Simulation summary

clean (110) facet of Mo, reaction Mo(CO)6 → Mo(CO)5* + CO* at a full inhibitor layer of bis(dimethylamino)dimethylsilane (bound by SiMe2(NMe2)2 → SiC6H17N2* + ½ H2; 2.0 per nm²), lateral cell area 1.54 nm², under 10 Pa of gas / transition-state theory on optB88-vdW//r2SCAN+rVV10 (remark: not checked against measurements; from a constrained structure, not a true saddle; the inhibitors move aside, over an unknown barrier; the top may be a constrained point on the way into the layer; with estimated vibrations) / base-10 logarithm of the unimolecular rate constant from the adsorbed state in s⁻¹ at 250 °C 2.5 / log10 of the reverse rate constant in s⁻¹ at 250 °C -15.0 / log10 of the reactive uptake coefficient at 250 °C -8.7